Calculated properties

Formula	Space group	Case	Theory	Remark	Result
monoclinic gallium(III) oxide	-	O self-interstitial (O_i), net spin 0 μB at charge 0 and 1 μB at charge -1, in a metastable form at charge 0	HISS	a lower electronic state was found; one charge is never the lowest (negative U); one vibration describes it poorly; such values missed their lab check	mean number of phonons emitted (Huang–Rhys factor) on relaxing in charge state 0 from the charge -1 geometry 93; effective vibrational energy ħΩ of the charge 0 state along the 0/-1 configuration coordinate 34 meV; effective vibrational energy ħΩ of the charge -1 state along the 0/-1 configuration coordinate 36 meV
Al(CH3CH(CH2)CH3)I2 adsorbed on Al/Cu-terminated θ-CuAl2(101)	-	-	detailed balance with unit sticking on RPBE//rev-vdW-DF2	the same calculation in rev-vdW-DF2 missed its lab check on binding energies; some starts fell apart, so it may be short-lived	log10 of the rate constant for desorption in s⁻¹ at 200 °C 11.6; log10 of the rate constant for desorption in s⁻¹ at 300 °C 12.7; log10 of the rate constant for desorption in s⁻¹ at 400 °C 13.4
gas-phase reaction Y(C5Me5)3 → Y(C5Me5)2 + C5Me5	-	-	a collision-limit estimate on ωB97M-V//PBE0-D3(BJ)	not checked against measurements	log10 of an upper bound on the high-pressure rate constant in s⁻¹ at 300 °C 1.7
hydroxylated hexagonal La2O3(0001), with 10.0 OH per nm²	-	reaction O-TaCl4* + H2O → O-TaCl3(OH)* + HCl (co-reactant's ligand exchange; following O-H* + TaCl5 → O-TaCl4* + HCl; the grafted Ta is bonded to two O of the surface; one surface proton has also moved), 1.20 nm² cell	RPBE//r²SCAN+rVV10	not checked against measurements	E(separated products) − E(separated reactants) 0.24 eV; best-site reaction energy including product desorption, from separated reactants to separated products (best of the sites found) 0.17 eV; E(adsorbed products) − E(separated reactants), before desorption 0.20 eV; desorption energy E_des (gaseous product) 0.03 eV
bare Rh(111)	-	Br atom (bonded to Ti, and to 2 Rh of the surface; one of 2 alike) of intact adsorbed TiBr4, coverage 1.01 per nm²	r²SCAN on r²SCAN+rVV10 geometries	partly dissociated, with a bond stretched by over 18%	ground-state q_Bader(Br) -0.43 e; final-state Bader charge of Br, including the core-hole charge 0.00 e; Bader electrons gained by the adsorbate upon core-hole creation (overestimates the charge transfer) 0.69; difference between the highest and lowest initial-state Br 3d5/2 shifts of like atoms 0.10 eV
bare (0001) face of beta-Si3N4	-	reacted SF6 (split into F2S (on N) and 4 × F (on Si)), coverage 0.67 per nm²	r²SCAN on r²SCAN+rVV10 geometries	the surface is metastable, as it has a lower form; other products may be lower	vacuum-level shift upon adsorption (vs. the adsorbate-free surface) 0.30 eV
amorphous mixed oxide of indium, gallium and zinc in the atomic proportions 10:1:1	-	O atom (of a hydroxyl; neighbours In at 2.14 Å (which has 5 O), In at 2.17 Å (6 O); H at 0.966 Å; 0.97 Å from the defect) at interstitial H (charge +1; as a hydroxyl; nearest metals In at 2.8 Å, Zn at 2.8 Å, In at 2.9 Å, Ga at 3.4 Å and In at 3.7 Å)	LAK with a full core hole on r²SCAN geometries	such values missed their lab check; a learned potential made the glass; includes a lasting rearrangement of the glass	O K-edge NEXAFS onset shift referenced to the same atom without the defect 1.26 eV; ΔE_centroid (O K-edge XAS, relative to the same atom without the defect) 1.05 eV
amorphous SiO2 with one OH group to six Si (modelled as Si36O75H6)	-	reaction Si-OH + H2S → Si-SH + H2O of one molecule with one Si-OH bond, at one 1.62 Å bond picked for a low product, with the attacked Si bonded to 4 O, and the leaving O to 1 H and 1 Si at an angle of 118° to the bond	rev-vdW-DF2 on r²SCAN+rVV10 geometries	the same calculation in r2SCAN+rVV10 missed its lab check on reaction energies; the glass is a bond-switching model	energy of reaction (referenced to the free gas and pristine glass, with the byproduct desorbed to the gas phase, negative when favorable) 0.45 eV
Pd2Si (palladium silicide)	P-62m	Au diffusing by the vacancy mechanism, on Pd's site, paired with a vacancy of Pd	RPBE on r²SCAN geometries	the same calculation in r2SCAN missed its lab check	E_a for diffusion at constant c_v 0.91 eV
amorphous form of In2O3	-	O atom (bonded to 3 In; 2.84 Å from the defect) at an O vacancy holding two H (charge 0; as two H on metals; the missing O was bonded to 4 In; nearest metals In at 2.0 Å, In at 2.2 Å, In at 2.3 Å, In at 2.4 Å and In at 3.3 Å)	LAK on r²SCAN geometries	such values missed their lab check; a learned potential made the glass	NQCC C_Q for ¹⁷O 4.50 MHz
O2(ad) → 2 O(ad) on the Me-amd-precovered Ir(111) surface, 2.5 Me-amd per nm²	-	1.61 nm² cell, Me-amd: N,N'-dimethylacetamidinate	r²SCAN+rVV10//rev-vdW-DF2	the same calculation in rev-vdW-DF2 missed its lab check on clean surfaces' barriers; an adsorbed state may be short-lived	E_a from the adsorbed reactant 0.12 eV
the reaction HfCp(NH)Cl3* → HfCpCl3* + NH* on Hf/N-terminated HfN(100)	-	-	rev-vdW-DF2	-	Hf-N separation at the saddle point for the dissociating bond 2.96 angstrom; abs(ν_imag) at the TS, rigid slab 55 cm⁻¹; transition-state net Bader charge of the adsorbate -1.73 e; E_ZPE(TS) − E_ZPE(IS) -0.02 eV